Calculated properties

r2SCAN+SOC run on Rh2O3(II)-type Al2O3, p-type carriers finished: max. power factor/τ (T = 300 K) = 11 ×10¹⁰ W/(m K² s), max. power factor/τ (T = 600 K) = 26 ×10¹⁰ W/(m K² s), max. power factor/τ (T = 900 K) = 31 ×10¹⁰ W/(m K² s)
HSE06+SOC run on Bi3AsSe3 (space group P21/m, no. 11), n-type carriers finished: max. power factor/τ (T = 300 K) = 9.8 ×10¹⁰ W/(m K² s), max. power factor/τ (T = 600 K) = 30 ×10¹⁰ W/(m K² s), max. power factor/τ (T = 900 K) = 54 ×10¹⁰ W/(m K² s)